At the HSE06 hybrid DFT level, K2NiF4-type Ba2ZrO4 shows a computed bandgap of 4.60 eV.

According to HSE06 hybrid DFT, orthorhombic Rb2PbO3 in #36 has a computed bandgap of 2.74 eV.